We ran Boltzmann equation in r2SCAN on aluminate sodalite Cd$_4$Al$_6$O$_{12}$Te and found that its share of the lattice thermal conductivity that is tunnelling between modes at 300 K by the Boltzmann equation in r2SCAN is 5.00 % and its mean width of the phonons, as a share of their frequency, at 300 K by the Boltzmann equation in r2SCAN is 1.30 %.
When BeSnP2 (space group I-42d) is calculated with Boltzmann equation in r2SCAN+rVV10, the share of the lattice thermal conductivity that is tunnelling between modes at 300 K by the Boltzmann equation in r2SCAN is 0.38 %, the ratio of the best direction's lattice thermal conductivity to the worst's at 300 K by the Boltzmann equation in r2SCAN is 1.12, the lattice thermal conductivity in its worst direction at 300 K by the Boltzmann equation in r2SCAN is 32.68 W/(m K), the mean width of the phonons, as a share of their frequency, at 300 K by the Boltzmann equation in r2SCAN is 0.29 % and the mean lattice thermal conductivity at 300 K by the Boltzmann equation in r2SCAN is 35.29 W/(m K).
When Mg$_2$Sn$_2$AsP$_3$ (space group C2, no. 5) is calculated with Boltzmann equation in r2SCAN+rVV10, the share of the lattice thermal conductivity that is tunnelling between modes at 300 K by the Boltzmann equation in r2SCAN is 0.51 %, the ratio of the lattice thermal conductivity in r2SCAN with dispersion forces at 300 K in the best direction to that in the worst is 1.26, the lattice thermal conductivity in r2SCAN with dispersion forces at 300 K in the worst direction is 12.76 W/(m K), the mean width of the phonons, as a share of their frequency, in r2SCAN with dispersion forces at 300 K is 0.8 % and the mean lattice thermal conductivity at 300 K by the Boltzmann equation in r2SCAN is 14.25 W/(m K).
When InAl$_3$N$_4$ (indium aluminum nitride) (space group Cm, no. 8) is calculated with Boltzmann equation in r2SCAN, the share of the lattice thermal conductivity that is tunnelling between modes at 300 K by the Boltzmann equation in r2SCAN is 0.10 %, the ratio of the best direction's lattice thermal conductivity to the worst's at 300 K by the Boltzmann equation in r2SCAN is 1.58, the lattice thermal conductivity in its worst direction at 300 K by the Boltzmann equation in r2SCAN is 69.19 W/(m K), the mean width of the phonons, as a share of their frequency, at 300 K by the Boltzmann equation in r2SCAN is 0.30 % and the mean lattice thermal conductivity in r2SCAN at 300 K is 85.3 W/(m K).
Experiment gives ZnSiAs2 (I-42d) a thermal conductivity of 14 W/(m K) (298 K). When chalcopyrite zinc silicon arsenide is calculated with Boltzmann equation in r2SCAN+rVV10, the share of the lattice thermal conductivity that is tunnelling between modes at 300 K by the Boltzmann equation in r2SCAN is 0.71 %, the ratio of the best direction's lattice thermal conductivity to the worst's at 300 K by the Boltzmann equation in r2SCAN is 1.12, the lattice thermal conductivity in its worst direction at 300 K by the Boltzmann equation in r2SCAN is 21.27 W/(m K), the mean width of the phonons, as a share of their frequency, at 300 K by the Boltzmann equation in r2SCAN is 0.45 % and the mean lattice thermal conductivity in r2SCAN with dispersion forces at 300 K is 23.0 W/(m K).
We ran Boltzmann equation in r2SCAN on KMgAsO$_4$ (space group R-3, no. 148) and found that its share of the lattice thermal conductivity that is tunnelling between modes at 300 K by the Boltzmann equation in r2SCAN is 6.67 %, its ratio of the best direction's lattice thermal conductivity to the worst's at 300 K by the Boltzmann equation in r2SCAN is 2.10, its lattice thermal conductivity in its worst direction at 300 K by the Boltzmann equation in r2SCAN is 2.45 W/(m K), its mean width of the phonons, as a share of their frequency, at 300 K by the Boltzmann equation in r2SCAN is 2.00 %, its mean lattice thermal conductivity at 300 K by the Boltzmann equation in r2SCAN is 4.24 W/(m K) and its mean lattice thermal conductivity in r2SCAN at 300 K in grains of 20 nm is 1.86 W/(m K).
When La$_3$ScO$_6$ (lanthanum scandium oxide) (space group R-3, no. 148) is calculated with Boltzmann equation in r2SCAN, the share of the lattice thermal conductivity that is tunnelling between modes at 300 K by the Boltzmann equation in r2SCAN is 7.84 %, the ratio of the best direction's lattice thermal conductivity to the worst's at 300 K by the Boltzmann equation in r2SCAN is 1.14, the lattice thermal conductivity in r2SCAN at 300 K in the worst direction is 4.90 W/(m K), the mean width of the phonons, as a share of their frequency, at 300 K by the Boltzmann equation in r2SCAN is 2.72 % and the mean lattice thermal conductivity at 300 K by the Boltzmann equation in r2SCAN is 5.35 W/(m K).
When RaB$_6$ (radium boride) (space group Pm-3m, no. 221) is calculated with Boltzmann equation in r2SCAN, the share of the lattice thermal conductivity that is tunnelling between modes at 300 K by the Boltzmann equation in r2SCAN is 0.34 %, the ratio of the best direction's lattice thermal conductivity to the worst's at 300 K by the Boltzmann equation in r2SCAN is 1.00, the lattice thermal conductivity in its worst direction at 300 K by the Boltzmann equation in r2SCAN is 46.64 W/(m K), the mean width of the phonons, as a share of their frequency, at 300 K by the Boltzmann equation in r2SCAN is 0.33 % and the mean lattice thermal conductivity in r2SCAN at 300 K is 46.6 W/(m K).
We ran Boltzmann equation in r2SCAN+rVV10 on Y$_2$TeS$_2$ (space group Immm, no. 71) and found that its share of the lattice thermal conductivity that is tunnelling between modes at 300 K by the Boltzmann equation in r2SCAN is 2.30 %, its ratio of the best direction's lattice thermal conductivity to the worst's at 300 K by the Boltzmann equation in r2SCAN is 1.58, its lattice thermal conductivity in its worst direction at 300 K by the Boltzmann equation in r2SCAN is 3.62 W/(m K), its mean width of the phonons, as a share of their frequency, at 300 K by the Boltzmann equation in r2SCAN is 5.91 % and its mean lattice thermal conductivity at 300 K by the Boltzmann equation in r2SCAN is 4.92 W/(m K).
When corundum-type Mg$_4$Ta$_2$O$_9$ is calculated with Boltzmann equation in r2SCAN, the share of the lattice thermal conductivity that is tunnelling between modes at 300 K by the Boltzmann equation in r2SCAN is 6.94 %, the ratio of the best direction's lattice thermal conductivity to the worst's at 300 K by the Boltzmann equation in r2SCAN is 1.09, the lattice thermal conductivity in its worst direction at 300 K by the Boltzmann equation in r2SCAN is 7.50 W/(m K), the mean width of the phonons, as a share of their frequency, at 300 K by the Boltzmann equation in r2SCAN is 1.61 %, the mean lattice thermal conductivity at 300 K by the Boltzmann equation in r2SCAN is 7.73 W/(m K) and the mean lattice thermal conductivity in r2SCAN at 300 K in grains of 20 nm is 2.58 W/(m K).
We ran Boltzmann equation in r2SCAN on CaO$_3$ (calcium oxide) (space group Aea2, no. 41) and found that its share of the lattice thermal conductivity that is tunnelling between modes at 300 K by the Boltzmann equation in r2SCAN is 13.38 %, its ratio of the best direction's lattice thermal conductivity to the worst's at 300 K by the Boltzmann equation in r2SCAN is 1.14, its lattice thermal conductivity in its worst direction at 300 K by the Boltzmann equation in r2SCAN is 2.76 W/(m K), its mean width of the phonons, as a share of their frequency, in r2SCAN at 300 K is 5.7 % and its mean lattice thermal conductivity in r2SCAN at 300 K is 3 W/(m K).
When ZnAl$_2$GeN$_4$ (space group I-42m, no. 121) is calculated with Boltzmann equation in r2SCAN, the share of the lattice thermal conductivity that is tunnelling between modes at 300 K by the Boltzmann equation in r2SCAN is 0.00 %, the ratio of the best direction's lattice thermal conductivity to the worst's at 300 K by the Boltzmann equation in r2SCAN is 1.11, the lattice thermal conductivity in its worst direction at 300 K by the Boltzmann equation in r2SCAN is 73.56 W/(m K), the mean width of the phonons, as a share of their frequency, in r2SCAN at 300 K is 0.4 % and the mean lattice thermal conductivity at 300 K by the Boltzmann equation in r2SCAN is 79.04 W/(m K).